formula & space group & system & theory & atomic volume [Å3/atom] \\
\hline
NbVW₂ & P2/m & P2/m site ordering, fraction of unlike pairs = 75% & DFT (PBEsol) & 15.5 \\